Calculated properties

Crystal & Space group & Method & Remark & Result & measured \\
\hline
AlIn4AsSb4 & R3m, No. 160 & PBEsol & - & lowest optical phonon at the zone centre (negative if imaginary) 26.12 cm⁻¹; mean lattice thermal conductivity at 300 K 9.018 W/(m K); lattice thermal conductivity across the c axis at 300 K 9.931 W/(m K); mean lattice thermal conductivity at 300 K with a single isotope of each element 9.062 W/(m K) & - \\
Ni2Si & P-62m, No. 189 & r2SCAN & - & resistivity from phonons at 300 K (in the basal plane) 15.85 μΩ cm; resistivity from phonons at 300 K (along c) 10.14 μΩ cm; electron-phonon coupling constant λ 0.207; electrons' mean free path at 300 K 12.55 nm & Ni2Si (orthorhombic, Pnma): resistivity 25 μΩ cm (approximate) \\
Al5B2P2Sb5 & R3m, No. 160 & PET-MAD-S 1.6 (machine-learned potential) & - & formation energy 0.0 eV/atom & - \\
ScZr2ZnCu2Al3 & Amm2 & PBEsol & - & density of states within about 0.2 eV of the Fermi level 0.421 states/eV per atom; shear modulus (Hill average) 66.92 GPa; Young's modulus (Hill average) 168.4 GPa; Poisson's ratio (Hill average) 0.259; longitudinal speed of sound in a polycrystal 6.071 km/s; transverse speed of sound in a polycrystal 3.464 km/s & - \\
BaSi4O9 & P-6c2 & SOGGA11 & doubtful: it includes the strain energy of another functional's geometry & formation energy -2.6 eV/atom & - \\
AgGa3As2Te2 & P-4m2 & optB88-vdW & - & calculated band gap 0.0 eV & - \\
BaAgInSn2 & Imm2 & optB88-vdW & - & calculated band gap 0.0 eV & - \\
ZnAgPdCa & R3m, No. 160 & r²SCAN+SOC & - & formation energy -0.4 eV/atom & - \\